Simulation summary

When Pd(100) strained by +2% and exposed to Au at a flux of 0.3 ML/s at 330 K is calculated with VASP (PBE), the terrace diffusion barrier is 0.644 eV, the step-descent barrier is 0.518 eV, the log₁₀ of the island number density in cm⁻² is 13.02, the proportion of seed left uncovered after 1 monolayers is 5.57 % and the fraction of atoms exchanged into the seed layer is 0.1 %.